Simulation summary

Calculations on MoIr8 [I4/mmm, tetragonal] with HSE yield a computed band gap of 0.00 eV.

With CHGNet 0.3.0 (machine-learned potential), we obtain for a (110)-oriented surface of TaMn2Ge [Fm-3m, cubic] (10.4 Å film) a specific surface energy of 1.15 J/m^2.

With HSE, we obtain for a neutral tellurium monovacancy (V_Te) (next to 4 Cd) in Mg2Cd2ZnTe5 [I-4m2, tetragonal] (50-atom cell) a computed largest eigenvalue gap in the neighborhood of the Fermi level of 2.183 eV and a computed energy separation between the highest filled and lowest empty states of 2.183 eV.

Calculations on a neutral titanium monovacancy (V_Ti) in Ti2RuPt5 [Pbam, orthorhombic] (32-atom cell) with r²SCAN yield an average outward movement of the atoms coordinating the defect site of -0.008 angstrom and a maximum displacement of a host atom from its unrelaxed position of 0.075 angstrom.

With r²SCAN, we obtain for Nb2PtAl3 [R-3m] an elastic stiffness coefficient c33 of 371.2 GPa, an elastic stiffness coefficient c44 of 118.0 GPa, a Poisson's ratio (Hill) of 0.233, a polycrystalline longitudinal sound velocity of 6.424 km/s, a shear sound speed (polycrystalline) of 3.789 km/s and a θD from elastic constants of 499.6 K.

Calculations on a (100) film of CaAl2Te4 (about 12 Å thick (on the ordered crystal's own axes), with Se for the outermost Te) with DFT-LDA yield a computed band gap of 1.82 eV.

With r²SCAN, we obtain for K3MgZn2As3O12 [C2] a CBM effective mass of 0.49 m0.

With BLYP, we obtain for a (010)-oriented surface of R-niobium pentoxide (9.6 Å film) an E_vac − E_VBM of 5.99 eV. Experimentally, Nb2O5 (phase not stated) has an ionisation energy of 7.79 eV.

Calculations on a (001)-oriented surface of ZrCoGe [Pnma, orthorhombic] (14.3 Å film) with SOGGA yield an E_vac − EF of 3.44 eV.

With HSE, we obtain for ZrAuIn [P63/mmc] (remark: doubtful: it includes the strain energy of another functional's geometry) an enthalpy of formation of -0.48 eV per atom.

Calculations on ZnCdHg8S4Se6 [C222] with r²SCAN yield a mean separation ⟨d⟩ between zinc and its 4 closest neighbors of 2.365 angstrom.

Calculations on a neutral antimony monovacancy (V_Sb) (next to 3 Sc and 3 Y) in Y5Sc3Sb8 [R-3m, rhombohedral] (32-atom cell) with MS-PBEl yield a computed energy separation between the highest filled and lowest empty states of 0.000 eV.

With optB88-vdW, we obtain for a (110)-oriented surface of Zr2AuAg [P4mm, tetragonal] (9.8 Å film) (remark: doubtful: it includes the strain energy of another functional's geometry) a specific surface energy of 1.61 J/m^2.

With r²SCAN, we obtain for a neutral iron monovacancy (V_Fe) (site 1 of 4) in Fe5Ni3B4 [Amm2, orthorhombic] (36-atom cell, from the pure elements) a formation energy E_f of 1.40 eV.

With r²SCAN, we obtain for K substituting for Ra in Ra2ZrSnO6 [Fm-3m] (1 in 8) (remark: doubtful) a total spin moment per cell of 1 μ_B.

Calculations on Co3Cu2Al2 [R3m, rhombohedral] with MACE-MPA-0 (machine-learned potential) yield an enthalpy of formation of 0.06 eV per atom.

Calculations on mercury at the indium position (Hg_In) in Ti2MnIn [P4/mmm, tetragonal] (1 in 8) with HSE (remark: doubtful: it includes the strain energy of another functional's geometry) yield a substitution energy of 0.16 eV.

With PET-OMat-S (machine-learned potential), we obtain for a (001)-oriented surface of Fe3Pt2 [I4/mmm, tetragonal] (9.2 Å film) a specific surface energy of 2.43 J/m^2.

With HSE03, we obtain for Ti3V3Pt2 [R32, rhombohedral] an average DOS within approximately ±0.4 eV of the Fermi level of 0.569 states/eV per atom, a VRH shear modulus G of 109.1 GPa, a Young's modulus (Voigt–Reuss–Hill average) of 278.7 GPa, a maximum phonon frequency at Γ (simulation cell) of 356.4 cm-1, a mixing enthalpy with respect to Pm-3n Ti3Pt and Pm-3n V3Pt of -34.60 meV atom⁻¹ and a Poisson's ratio (Hill) of 0.277.

Calculations on Sb substituting for Te (next to 3 Ga) in a sheet of In2Ga4Te3S3 (1 in 9) with GGA-PBEsol (remark: doubtful) yield a substitution energy of 1.21 eV.

Calculations on TaMo6 [R-3, rhombohedral] with GGA-PBEsol yield a volume per atom of 15.6 A^3/atom.

With HSE, we obtain for neutral antisite chlorine on the bromine sublattice (Cl_Br) in a sheet of ZrBrCl (36-atom cell) a thickness t measured between outermost atomic centres of 3.561 angstrom, an average outward movement of the atoms coordinating the defect site of 0.004 angstrom and a maximum displacement of a host atom from its unrelaxed position of 0.036 angstrom.

With r²SCAN, we obtain for neutral nitrogen in an interstitial position (N_i) in Ti3Mo2Al [P4/mmm, tetragonal] (24-atom cell) a maximum displacement of a host atom from its unrelaxed position of 0.322 angstrom.

With HSEsol, we obtain for cadmium at the silver position (Cd_Ag) in Au2AgSn [P4/mmm, tetragonal] (1 in 8) an average DOS within approximately ±0.4 eV of the Fermi level of 0.250 states/eV per atom.

Calculations on platinum at the rhodium position (Pt_Rh) (site 2 of 2) in NbRh [P2/m, monoclinic] (1 in 12) with r²SCAN yield an a of 4.876 angstrom, a cell parameter along the b axis of 2.834 angstrom, a length of lattice vector c of 7.022 angstrom, an average bond length at the dopant site (12 nearest neighbors) of 2.827 angstrom and a relative change in volume per atom of 0.232 %.

With WC, we obtain for Co2Ni3Si10 [Immm, orthorhombic] an average DOS within approximately ±0.4 eV of the Fermi level of 0.174 states/eV per atom.

Calculations on a (100)-oriented surface of triiron aluminide [I4/mmm, tetragonal] (6.0 Å film) with HSE yield a maximum local spin moment of 3.108 μ_B.

Calculations on a (101)-oriented surface of scheelite-type calcium molybdate [I4_1/a, tetragonal] (9.5 Å film) with vdW-DF2 yield an E_vac − E_VBM of 6.65 eV.

With HSE, we obtain for Sr2RuGa3 [P63/mmc] (remark: doubtful: it includes the strain energy of another functional's geometry) an enthalpy of formation of -0.38 eV per atom.

Calculations on a (010)-oriented surface of Ta11Nb [Cmmm, orthorhombic] (7.0 Å film) with rev-vdW-DF2 yield an E_vac − EF of 5.13 eV.

With DFT-LDA, we obtain for a neutral scandium monovacancy (V_Sc) in Y2ScAs2 [P4/mbm, tetragonal] (30-atom cell) an average DOS within approximately ±0.4 eV of the Fermi level of 0.735 states/eV per atom.

With B3PW91, we obtain for Sb substituting for As (site 2 of 2) in Ba2GeAs2 [P21/c] (1 in 16) a computed largest eigenvalue gap in the neighborhood of the Fermi level of 1.378 eV and a computed energy separation between the highest filled and lowest empty states of 1.378 eV.